Calculations on Ti2Pd2Cu2InAl (P-4m2) with r2SCAN yield a Bader partial charge averaged over Ti sites of 1.42 e, a Bader partial charge averaged over Pd sites of -1.58 e, a Bader partial charge averaged over Cu sites of -0.66 e, a Bader partial charge averaged over In sites of 0.12 e and a Bader partial charge averaged over Al sites of 1.51 e. Calculations on RuNiYP2 (I-4m2) with r2SCAN yield a Bader partial charge averaged over Y sites of 1.72 e, a Bader partial charge averaged over Ni sites of 0.05 e, a Bader partial charge averaged over Ru sites of -0.34 e and a Bader partial charge averaged over P sites of -0.72 e. Calculations on Mg2Au9 (C2/m) with r2SCAN yield a Bader partial charge averaged over Mg sites of 1.66 e and a Bader partial charge averaged over Au sites of -0.37 e. Calculations on Ca3PdPt6B2 (R-3m) with r2SCAN yield a Bader partial charge averaged over Ca sites of 1.42 e, a Bader partial charge averaged over Pd sites of -0.51 e, a Bader partial charge averaged over Pt sites of -0.74 e and a Bader partial charge averaged over B sites of 0.35 e. With r2SCAN+U, we obtain for ordered Ba0.5Sr0.5Fe2O4 (Cmc2_1) a Bader partial charge averaged over Ba sites of 1.61 e, a Bader partial charge averaged over Sr sites of 1.68 e, a Bader partial charge averaged over Fe sites of 1.76 e and a Bader partial charge averaged over O sites of -1.29 e. With r2SCAN, we obtain for Al4WTi5 (P4/mmm) a Bader partial charge averaged over Ti sites of 0.89 e, a Bader partial charge averaged over W sites of -1.57 e and a Bader partial charge averaged over Al sites of -0.72 e. With r2SCAN, we obtain for V3CrS6 (P-1) a Bader partial charge averaged over Cr sites of 1.37 e, a Bader partial charge averaged over V sites of 1.52 e and a Bader partial charge averaged over S sites of -0.99 e. Calculations on Cd4RbAs2P (R-3m) with r2SCAN+rVV10 yield a Bader partial charge averaged over Rb sites of 0.76 e, a Bader partial charge averaged over Cd sites of 0.54 e, a Bader partial charge averaged over As sites of -0.91 e and a Bader partial charge averaged over P sites of -1.07 e. With r2SCAN+U, we obtain for NiLiOF2 (P2_1/c) a Bader partial charge averaged over Li sites of 0.91 e, a Bader partial charge averaged over Ni sites of 1.44 e, a Bader partial charge averaged over O sites of -0.72 e and a Bader partial charge averaged over F sites of -0.81 e. Calculations on CsSb4O6Br (P6/mmm) with r2SCAN+rVV10 yield a Bader partial charge averaged over Cs sites of 0.91 e, a Bader partial charge averaged over Sb sites of 1.85 e, a Bader partial charge averaged over O sites of -1.26 e and a Bader partial charge averaged over Br sites of -0.76 e. With r2SCAN+rVV10, we obtain for Nb2Se (P4/nmm) a Bader partial charge averaged over Nb sites of 0.48 e and a Bader partial charge averaged over Se sites of -0.96 e. With r2SCAN+rVV10, we obtain for GaCaSr2O (P4/mmm) a Bader partial charge averaged over Sr sites of 1.29 e, a Bader partial charge averaged over Ca sites of 1.31 e, a Bader partial charge averaged over Ga sites of -2.32 e and a Bader partial charge averaged over O sites of -1.56 e.